DFT results

Crystal, Space group, Functional, Remark, Top optical phonon [cm-1]
Cu2Pb3Se3Te2, R-3m, PET-OMat-S (machine-learned potential), without LO-TO splitting, 145